First-principles data

DFT (PBEsol) predicts that hexagonal Be2 Pd3 Sr1 (P6/mmm) has a crystal density of 7.69 g cm⁻³ and a D(E_F) of 0.29 per eV per atom.
r2SCAN+rVV10 predicts that orthorhombic I1 N1 Th1 (Pmmn) (no spin) has a crystal density of 6.87 g cm⁻³ and an atomization energy per atom of 6.10 eV/atom.